{"compound": "clean InAs(110) slab", "system": "C atom (in C2H6Al; bonded to 3 H and Al; C-Al 1.98 Å) of the adsorbed product of the step AlMe3 → AlMe2* + Me*, adsorbed at an areal density of 0.64/nm²", "method": "r2SCAN on r2SCAN+rVV10 geometries", "remark": "the product may have lower forms", "ground-state QTAIM charge of C [e]": -0.63, "QTAIM charge of C in the presence of the core hole, including the hole's charge [e]": -1.39, "increase in the adsorbate's Bader electron population with the core hole (an overestimate of the charge transfer)": 0.22}